First-principles data

## CdZnSb₄ (space group P2₁2₁2₁), temperature: 600, bands: hse06, doping: 19
Boltzmann transport at a constant relaxation time (r2SCAN's bands fitted to HSE06's, with spin-orbit coupling) results
Seebeck coefficient with 10¹⁹ holes per cm³ at 600 K from the bands alone: 386 μV/K
conductivity mass with 10¹⁹ holes per cm³ at 600 K: 1.00 mₑ
complexity factor with 10¹⁹ holes per cm³ at 600 K: 1.0
peak power factor with holes at 600 K for 10 fs: 10.8 μW/(cm K²)
peak power factor with holes at 600 K for 10 fs along the best axis: 19.2 μW/(cm K²)
ratio of the best axis's peak power factor with holes at 600 K to the worst axis's at that doping: 5.5

## Cu₃Au₃Ta₂Te₈ (space group R3m), temperature: 600, bands: hse06, doping: 19
Boltzmann transport at a constant relaxation time (r2SCAN's bands fitted to HSE06's, with spin-orbit coupling) results
Seebeck coefficient with 10¹⁹ holes per cm³ at 600 K from the bands alone: 354 μV/K
conductivity mass with 10¹⁹ holes per cm³ at 600 K: 0.52 mₑ
complexity factor with 10¹⁹ holes per cm³ at 600 K: 1.9
peak power factor with holes at 600 K for 10 fs: 18.2 μW/(cm K²)
peak power factor with holes at 600 K for 10 fs along the best axis: 20.0 μW/(cm K²)
ratio of the best axis's peak power factor with holes at 600 K to the worst axis's at that doping: 1.4

## TaRe₅Te₈ (space group P1), temperature: 600, bands: hse06, doping: 19
Boltzmann transport at a constant relaxation time (r2SCAN's bands fitted to HSE06's, without spin-orbit coupling) results
Seebeck coefficient with 10¹⁹ holes per cm³ at 600 K from the bands alone: 441 μV/K
conductivity mass with 10¹⁹ holes per cm³ at 600 K: 0.89 mₑ
complexity factor with 10¹⁹ holes per cm³ at 600 K: 2.3
peak power factor with holes at 600 K for 10 fs: 24.3 μW/(cm K²)
peak power factor with holes at 600 K for 10 fs along the best axis: 30.8 μW/(cm K²)
ratio of the best axis's peak power factor with holes at 600 K to the worst axis's at that doping: 2.5

## RbNbSe₃ (space group P2₁2₁2₁), temperature: 600, bands: hse06, doping: 19
Boltzmann transport at a constant relaxation time (r2SCAN's bands fitted to HSE06's, with spin-orbit coupling) results
Seebeck coefficient with 10¹⁹ holes per cm³ at 600 K from the bands alone: 464 μV/K
conductivity mass with 10¹⁹ holes per cm³ at 600 K: 1.42 mₑ
complexity factor with 10¹⁹ holes per cm³ at 600 K: 1.5
peak power factor with holes at 600 K for 10 fs: 17.9 μW/(cm K²)
peak power factor with holes at 600 K for 10 fs along the best axis: 47.5 μW/(cm K²)
ratio of the best axis's peak power factor with holes at 600 K to the worst axis's at that doping: 19.0